Computed values

DFT-PBEsol gives PdPtSi (Pm) an average distance from Si to its 9 nearest neighbors of 2.543 Å.